First-principles data

Crystal, Case, Functional, Remark, Rigid-layer compressional mode frequency [cm-1]
bilayer of α-In2Se3-type In2Te3 (fourfold side down) on α-In2Se3-type In2Te3 (fourfold side up) in AcBbA CbBaC stacking, "site order: bottom to top, uppercase = anion", rev-vdW-DF2, not checked against measurements, 17.4